Formula; Space group; System; Method; Remark; Defect formation enthalpy with the Fermi energy at midgap [eV]
Rb2Na3ReO6; C2/m; Rb on Na's site, site 2a at 0 0 0, in the growth that favours it most; r2SCAN with HSE06 band edges; -; 0.16
BaMgBiF; P4/nmm; Mg on Ba's site, in the growth that favours it most; r2SCAN+rVV10 with HSE06 band edges; -; 1.33
BCoMgO4; Pnma, No. 62; Co_{Mg} center, at the chemical potential limit most favorable to the defect; r2SCAN with HSE06 band edges; -; 0.37
BiO3Y3; C2/m, No. 12; N_{O} center, 4i site at (0.34, 0, 0.99), under the growth conditions most favorable for the defect; r2SCAN with HSE06 band edges; "further charges may be stable; Its formation energy is below zero at every Fermi level, so either the crystal takes up this defect in bulk, or a competing phase that would limit it isn't listed"; -0.51
double perovskite GeLa2MgO6; -; Sb_{Ge} center, at the chemical potential limit most favorable to the defect; r2SCAN with HSE06 band edges; -; 0.22
FNSr2; Fd-3m, No. 227; N_{F} center, at the chemical potential limit most favorable to the defect; r2SCAN with HSE06 band edges; further charges may be stable; 1.24
Ba2O16Zr7; R-3, No. 148; Nb_{Zr} center, 3a position (0, 0, 0), optimal growth conditions for forming this defect; r2SCAN with HSE06 band edges; -; -1.02
H-type La2O7Si2; P-1, No. 2; N_{O} center, 2i site at (0.3, 0.9, 0.98), under the growth conditions most favorable for the defect; r2SCAN with HSE06 band edges; -; 0.90
O6RhSr2Ta; I4/m, No. 87; Rh-site vanadium, at the chemical potential limit most favorable to the defect; r2SCAN with HSE06 band edges; -; 1.24
hexagonal antiperovskite Ba3NSb; -; Ba_{i} center, at the chemical potential limit most favorable to the defect; r2SCAN+rVV10 with HSE06 band edges; -; 2.59
Ba3(VO)2(PO4)4; P-1; Si on V's site, in equilibrium with the phases into which the crystal would decompose; r2SCAN with HSE06 band edges; -; 2.00
Sr6SnO8; Fm-3m; Sn on Sr's site, in the growth that favours it most; r2SCAN with HSE06 band edges; further charges may be stable; 0.08